Relaxed structures from a DFT study of these cases, among others:
- a bilayer of SnSSe (Se-Sn-S from the bottom) on HfSe2 in AbC AcB stacking; sites lettered from the bottom, anions in capitals, strained to a common lattice
- a bilayer of SnSSe (Se-Sn-S from the bottom) on HfSe2 in AbC BaC stacking; sites lettered from the bottom, anions in capitals, strained to a common lattice
- a bilayer of SnSSe (Se-Sn-S from the bottom) on HfSe2 midway between AbC AcB and AbC BaC stacking; sites lettered from the bottom, anions in capitals, strained to a common lattice
- a bilayer of SnSSe (Se-Sn-S from the bottom) on HfSe2 in AbC CbA stacking; sites lettered from the bottom, anions in capitals, strained to a common lattice
- a bilayer of SnSSe (Se-Sn-S from the bottom) on HfSe2 sliding from AbC AcB to AbC BaC stacking; sites lettered from the bottom, anions in capitals, strained to a common lattice
- a bilayer of SnSSe (Se-Sn-S from the bottom) on HfSe2 with its upper layer shifted 1/6 of the cell's long diagonal from AbC CbA stacking; sites lettered from the bottom, anions in capitals, strained to a common lattice
- a bilayer of SnSSe (Se-Sn-S from the bottom) on HfSe2 with its upper layer shifted 5/12 of the cell's long diagonal from AbC CbA stacking; sites lettered from the bottom, anions in capitals, strained to a common lattice
- a bilayer of SnSSe (Se-Sn-S from the bottom) on HfSe2 with its upper layer shifted 7/12 of the cell's long diagonal from AbC CbA stacking; sites lettered from the bottom, anions in capitals, strained to a common lattice

They can include metastable forms, forms that only their symmetry keeps from distorting, and reference structures, such as a clean host or a free molecule. Many lattices were held, and may come from another functional.

A free-standing sheet (1 Hf, 1 S, 3 Se and 1 Sn atoms), relaxed in r2SCAN+rVV10:
6
Lattice="3.2409 -1.8711 0 3.2409 1.8711 0 0 0 24" pbc="T T F"
Se 0 0 7.03
Hf 2.161 0 8.591
Se 4.321 0 10.152
Se 4.321 0 13.926
Sn 2.161 0 15.526
S 0 0 16.972

A free-standing sheet (1 Hf, 1 S, 3 Se and 1 Sn atoms), relaxed in r2SCAN+rVV10 with the layers' lateral shift held:
6
Lattice="3.2409 -1.8711 0 3.2409 1.8711 0 0 0 24" pbc="T T F"
Se 0.001 0 7.157
Hf 2.164 0 8.718
Se 4.318 0 10.279
Se 5.409 0 13.799
Sn 3.238 0 15.399
S 1.075 0 16.844

A free-standing sheet (1 Hf, 1 S, 3 Se and 1 Sn atoms), relaxed in r2SCAN+rVV10:
6
Lattice="3.2409 -1.8711 0 3.2409 1.8711 0 0 0 24" pbc="T T F"
Se 0 0 7.341
Hf 2.161 0 8.903
Se 4.321 0 10.465
Se 0 0 13.616
Sn 4.321 0 15.215
S 2.161 0 16.659

A free-standing sheet (1 Hf, 1 S, 3 Se and 1 Sn atoms), relaxed in r2SCAN+rVV10 with the layers' lateral shift held:
6
Lattice="3.2409 -1.8711 0 3.2409 1.8711 0 0 0 24" pbc="T T F"
Se 6.481 0 7.306
Hf 2.16 0 8.867
Se 4.323 0 10.429
Se 0.538 0 13.651
Sn 4.862 0 15.25
S 2.702 0 16.695

A free-standing sheet (1 Hf, 1 S, 3 Se and 1 Sn atoms), relaxed in r2SCAN+rVV10 with the layers' lateral shift held:
6
Lattice="3.2409 -1.8711 0 3.2409 1.8711 0 0 0 24" pbc="T T F"
Se -0.001 0 7.27
Hf 2.161 0 8.832
Se 4.321 0 10.393
Se 1.083 0 13.686
Sn 5.401 0 15.286
S 3.239 0 16.731

A free-standing sheet (1 Hf, 1 S, 3 Se and 1 Sn atoms), relaxed in r2SCAN+rVV10 with the layers' lateral shift held:
6
Lattice="3.2409 -1.8711 0 3.2409 1.8711 0 0 0 24" pbc="T T F"
Se 0 0 7.278
Hf 2.162 0 8.839
Se 4.32 0 10.401
Se 1.625 0 13.679
Sn 5.94 0 15.278
S 3.778 0 16.723

A free-standing sheet (1 Hf, 1 S, 3 Se and 1 Sn atoms), relaxed in r2SCAN+rVV10:
6
Lattice="3.2409 -1.8711 0 3.2409 1.8711 0 0 0 24" pbc="T T F"
Se 0 0 7.298
Hf 2.161 0 8.859
Se 4.321 0 10.421
Se 2.161 0 13.658
Sn 0 0 15.258
S 4.321 0 16.703

A free-standing sheet (1 Hf, 1 S, 3 Se and 1 Sn atoms), relaxed in r2SCAN+rVV10 with the layers' lateral shift held:
6
Lattice="3.2409 -1.8711 0 3.2409 1.8711 0 0 0 24" pbc="T T F"
Se 0 0 7.151
Hf 2.157 0 8.712
Se 4.325 0 10.274
Se 3.232 0 13.805
Sn 1.083 0 15.405
S 5.408 0 16.85

A free-standing sheet (1 Hf, 1 S, 3 Se and 1 Sn atoms), relaxed in rev-vdW-DF2:
6
Lattice="3.244 -1.8729 0 3.244 1.8729 0 0 0 24" pbc="T T F"
Se 0 0 7.042
Hf 2.163 0 8.619
Se 4.325 0 10.196
Se 4.325 0 13.856
Sn 2.163 0 15.488
S 0 0 16.96

A free-standing sheet (1 Hf, 1 S, 3 Se and 1 Sn atoms), relaxed in rev-vdW-DF2 with the layers' lateral shift held:
6
Lattice="3.244 -1.8729 0 3.244 1.8729 0 0 0 24" pbc="T T F"
Se 0 0 7.169
Hf 2.166 0 8.745
Se 4.321 0 10.323
Se 5.417 0 13.729
Sn 3.24 0 15.361
S 1.075 0 16.832

A free-standing sheet (1 Hf, 1 S, 3 Se and 1 Sn atoms), relaxed in rev-vdW-DF2:
6
Lattice="3.244 -1.8729 0 3.244 1.8729 0 0 0 24" pbc="T T F"
Se 0 0 7.351
Hf 2.163 0 8.929
Se 4.325 0 10.507
Se 0 0 13.547
Sn 4.325 0 15.178
S 2.163 0 16.647

A free-standing sheet (1 Hf, 1 S, 3 Se and 1 Sn atoms), relaxed in rev-vdW-DF2 with the layers' lateral shift held:
6
Lattice="3.244 -1.8729 0 3.244 1.8729 0 0 0 24" pbc="T T F"
Se 6.487 0 7.315
Hf 2.163 0 8.893
Se 4.327 0 10.471
Se 0.539 0 13.583
Sn 4.867 0 15.214
S 2.704 0 16.684

A free-standing sheet (1 Hf, 1 S, 3 Se and 1 Sn atoms), relaxed in rev-vdW-DF2 with the layers' lateral shift held:
6
Lattice="3.244 -1.8729 0 3.244 1.8729 0 0 0 24" pbc="T T F"
Se 6.487 0 7.28
Hf 2.164 0 8.857
Se 4.325 0 10.435
Se 1.085 0 13.618
Sn 5.406 0 15.25
S 3.241 0 16.72

A free-standing sheet (1 Hf, 1 S, 3 Se and 1 Sn atoms), relaxed in rev-vdW-DF2 with the layers' lateral shift held:
6
Lattice="3.244 -1.8729 0 3.244 1.8729 0 0 0 24" pbc="T T F"
Se -0.001 0 7.286
Hf 2.165 0 8.863
Se 4.324 0 10.442
Se 1.628 0 13.612
Sn 5.945 0 15.243
S 3.78 0 16.714

A free-standing sheet (1 Hf, 1 S, 3 Se and 1 Sn atoms), relaxed in rev-vdW-DF2:
6
Lattice="3.244 -1.8729 0 3.244 1.8729 0 0 0 24" pbc="T T F"
Se 0 0 7.303
Hf 2.163 0 8.88
Se 4.325 0 10.46
Se 2.163 0 13.595
Sn 0 0 15.226
S 4.325 0 16.697

A free-standing sheet (1 Hf, 1 S, 3 Se and 1 Sn atoms), relaxed in rev-vdW-DF2 with the layers' lateral shift held:
6
Lattice="3.244 -1.8729 0 3.244 1.8729 0 0 0 24" pbc="T T F"
Se 0 0 7.162
Hf 2.158 0 8.739
Se 4.33 0 10.317
Se 3.232 0 13.736
Sn 1.085 0 15.368
S 5.415 0 16.839

A free-standing sheet (1 Hf, 1 S, 3 Se and 1 Sn atoms), relaxed in optB86b-vdW:
6
Lattice="3.2385 -1.8697 0 3.2385 1.8697 0 0 0 24" pbc="T T F"
Se 0 0 7.04
Hf 2.159 0 8.619
Se 4.318 0 10.198
Se 4.318 0 13.858
Sn 2.159 0 15.49
S 0 0 16.962

A free-standing sheet (1 Hf, 1 S, 3 Se and 1 Sn atoms), relaxed in optB86b-vdW with the layers' lateral shift held:
6
Lattice="3.2385 -1.8697 0 3.2385 1.8697 0 0 0 24" pbc="T T F"
Se 0 0 7.164
Hf 2.163 0 8.744
Se 4.314 0 10.324
Se 5.407 0 13.733
Sn 3.235 0 15.365
S 1.073 0 16.837

A free-standing sheet (1 Hf, 1 S, 3 Se and 1 Sn atoms), relaxed in optB86b-vdW:
6
Lattice="3.2385 -1.8697 0 3.2385 1.8697 0 0 0 24" pbc="T T F"
Se 0 0 7.344
Hf 2.159 0 8.924
Se 4.318 0 10.505
Se 0 0 13.554
Sn 4.318 0 15.185
S 2.159 0 16.655

A free-standing sheet (1 Hf, 1 S, 3 Se and 1 Sn atoms), relaxed in optB86b-vdW with the layers' lateral shift held:
6
Lattice="3.2385 -1.8697 0 3.2385 1.8697 0 0 0 24" pbc="T T F"
Se 6.476 0 7.31
Hf 2.159 0 8.89
Se 4.319 0 10.47
Se 0.538 0 13.588
Sn 4.859 0 15.219
S 2.7 0 16.69

A free-standing sheet (1 Hf, 1 S, 3 Se and 1 Sn atoms), relaxed in optB86b-vdW with the layers' lateral shift held:
6
Lattice="3.2385 -1.8697 0 3.2385 1.8697 0 0 0 24" pbc="T T F"
Se 6.476 0 7.275
Hf 2.16 0 8.855
Se 4.318 0 10.435
Se 1.083 0 13.623
Sn 5.397 0 15.254
S 3.236 0 16.725

A free-standing sheet (1 Hf, 1 S, 3 Se and 1 Sn atoms), relaxed in optB86b-vdW with the layers' lateral shift held:
6
Lattice="3.2385 -1.8697 0 3.2385 1.8697 0 0 0 24" pbc="T T F"
Se -0.001 0 7.281
Hf 2.161 0 8.86
Se 4.316 0 10.442
Se 1.625 0 13.617
Sn 5.935 0 15.248
S 3.774 0 16.719

A free-standing sheet (1 Hf, 1 S, 3 Se and 1 Sn atoms), relaxed in optB86b-vdW:
6
Lattice="3.2385 -1.8697 0 3.2385 1.8697 0 0 0 24" pbc="T T F"
Se 0 0 7.298
Hf 2.159 0 8.877
Se 4.318 0 10.459
Se 2.159 0 13.6
Sn 0 0 15.231
S 4.318 0 16.702

A free-standing sheet (1 Hf, 1 S, 3 Se and 1 Sn atoms), relaxed in optB86b-vdW with the layers' lateral shift held:
6
Lattice="3.2385 -1.8697 0 3.2385 1.8697 0 0 0 24" pbc="T T F"
Se 0 0 7.158
Hf 2.154 0 8.737
Se 4.322 0 10.317
Se 3.226 0 13.74
Sn 1.083 0 15.372
S 5.406 0 16.844

A free-standing sheet (1 Hf, 1 S, 3 Se and 1 Sn atoms), relaxed in LDA:
6
Lattice="3.1915 -1.8426 0 3.1915 1.8426 0 0 0 24" pbc="T T F"
Se 0 0 7.129
Hf 2.128 0 8.689
Se 4.255 0 10.252
Se 4.255 0 13.807
Sn 2.128 0 15.419
S 0 0 16.874

A free-standing sheet (1 Hf, 1 S, 3 Se and 1 Sn atoms), relaxed in LDA with the layers' lateral shift held:
6
Lattice="3.1915 -1.8426 0 3.1915 1.8426 0 0 0 24" pbc="T T F"
Se -0.001 0 7.263
Hf 2.131 0 8.824
Se 4.252 0 10.387
Se 5.328 0 13.672
Sn 3.188 0 15.285
S 1.059 0 16.738

A free-standing sheet (1 Hf, 1 S, 3 Se and 1 Sn atoms), relaxed in LDA:
6
Lattice="3.1915 -1.8426 0 3.1915 1.8426 0 0 0 24" pbc="T T F"
Se 0 0 7.466
Hf 2.128 0 9.028
Se 4.255 0 10.594
Se 0 0 13.469
Sn 4.255 0 15.081
S 2.128 0 16.532

A free-standing sheet (1 Hf, 1 S, 3 Se and 1 Sn atoms), relaxed in LDA with the layers' lateral shift held:
6
Lattice="3.1915 -1.8426 0 3.1915 1.8426 0 0 0 24" pbc="T T F"
Se 6.382 0 7.427
Hf 2.128 0 8.988
Se 4.256 0 10.554
Se 0.531 0 13.508
Sn 4.788 0 15.12
S 2.66 0 16.573

A free-standing sheet (1 Hf, 1 S, 3 Se and 1 Sn atoms), relaxed in LDA with the layers' lateral shift held:
6
Lattice="3.1915 -1.8426 0 3.1915 1.8426 0 0 0 24" pbc="T T F"
Se 6.381 0 7.385
Hf 2.131 0 8.946
Se 4.254 0 10.512
Se 1.068 0 13.549
Sn 5.318 0 15.162
S 3.188 0 16.615

A free-standing sheet (1 Hf, 1 S, 3 Se and 1 Sn atoms), relaxed in LDA with the layers' lateral shift held:
6
Lattice="3.1915 -1.8426 0 3.1915 1.8426 0 0 0 24" pbc="T T F"
Se 6.381 0 7.386
Hf 2.131 0 8.946
Se 4.253 0 10.512
Se 1.602 0 13.549
Sn 5.849 0 15.161
S 3.719 0 16.615

A free-standing sheet (1 Hf, 1 S, 3 Se and 1 Sn atoms), relaxed in LDA:
6
Lattice="3.1915 -1.8426 0 3.1915 1.8426 0 0 0 24" pbc="T T F"
Se 0 0 7.401
Hf 2.128 0 8.961
Se 4.255 0 10.528
Se 2.128 0 13.534
Sn 0 0 15.145
S 4.255 0 16.599

A free-standing sheet (1 Hf, 1 S, 3 Se and 1 Sn atoms), relaxed in LDA with the layers' lateral shift held:
6
Lattice="3.1915 -1.8426 0 3.1915 1.8426 0 0 0 24" pbc="T T F"
Se 0.001 0 7.254
Hf 2.123 0 8.815
Se 4.259 0 10.378
Se 3.181 0 13.681
Sn 1.067 0 15.294
S 5.327 0 16.748

A free-standing sheet (1 Hf, 1 S, 3 Se and 1 Sn atoms), relaxed in r2SCAN+rVV10 with the layers' lateral shift held:
6
Lattice="3.2409 -1.8711 0 3.2409 1.8711 0 0 0 24" pbc="T T F"
Se 3.241 1.869 7.228
Hf 2.161 -0.002 8.789
Se 4.321 0.004 10.35
Se 1.082 0.458 13.728
Sn 5.401 0.471 15.328
S 3.239 0.474 16.773
